Simulation summary

compound & theory & remark & standard deviation across sites of the energy of a hydroxyl next to two trapped electrons relative to the hydride in charge state -1 [eV] \\
\hline
H interstitial in amorphous Al-Sn-Zn-O (Al:Sn:Zn = 1:2:4) & HSE06 & a learned potential made the glass; not checked against measurements; some of its traps are shallow in r2SCAN, and may ionise in a larger cell & 0.41 \\